{"compound": "AlBNAs", "space_group": "P-6m2", "method": "PBE+D3(BJ)", "cell length a [Å]": 3.257, "cell parameter along the c axis [Å]": 6.483, "calculated density [g cm⁻³]": 3.532, "average nearest-neighbor distance [Å]": 1.881}
{"compound": "ordered Ta0.25Nb0.75Se2", "space_group": "P2/m", "system": "-0.75% strain applied along the [100] axis", "method": "MACE-MPA-0 (machine-learned potential)", "ΔE vs. the undeformed cell [meV per atom]": 0.206, "σ (uniaxial, tension positive) [GPa]": -0.412}
{"compound": "AlScYN3", "space_group": "P3m1", "method": "DFT (LDA)", "calculated electronic band gap [eV]": 0.3}
{"compound": "CuMn2O3", "space_group": "I4/mmm", "method": "SevenNet-0 (machine-learned potential)", "remark": "without LO-TO splitting", "ω_max(Γ) [cm⁻¹]": 313}